First-principles data

[r²SCAN+rVV10] Sc2CdGeO5 (P3m1): electron band mass = 0.56 m_0
[HSE06] Ti2Zr2O (P4/mmm): computed band-gap energy = 0.00 eV
[r2SCAN] TaVSn2Se8 (P-1) (remark: doubtful: it includes the strain energy of another functional's geometry): enthalpy of formation = -0.62 eV per atom
[PBEsol] ScFeGe (I4/mmm), ferromagnetic order: lattice parameter a = 3.885 Å, cell length c = 12.50 Å, density = 6.107 g/cm³, average nearest-neighbour interatomic distance = 2.513 Å
[r2SCAN] SnC (P63mc), +0.8% uniaxial strain along [11-20]: avg. transverse strain εT = -0.164 %
[r²SCAN+D3(BJ)] AuPO2 (Pm): B0 = 52 GPa
[PBEsol] BeZnTe2 (P-4m2), -1.5% equibiaxial strain in (001): static dielectric constant ε0 = 9.9
[vdW-DF3-opt2] RbPdAu3C6N6 (P312) (remark: doubtful: the average over energy may be far from the value at the Fermi level itself, and can even change the other way): electronic density of states near the Fermi level (within about 0.4 eV) = 0.330 states/eV per atom